DFT results

KNaPb2O3 in R32, rhombohedral
functional: r2SCAN meta-GGA
V/N: 20.3 Å3/atom